Computed values

Compound, Space group, Case, Method, Shortest bond length of Bi at the dislocation core [Å], "Löwdin Q(Bi), core site [e]", Hirshfeld-projected atomic moment of bismuth at the dislocation core [μB], "Distance r from the core center, most stable site [Å]", Percentage excess in Voronoi volume at its preferred site in the pristine core [%]
Co, P63/mmc, "Bi on Co's site at the basal ⟨a⟩ edge dislocation, Burgers vector 1/3⟨11-20⟩, line along ⟨1-100⟩, glide plane (0001), one defect per 8.7 Å of line", RPBE, 2.59, -0.41, 0.07, 2.2, 5.4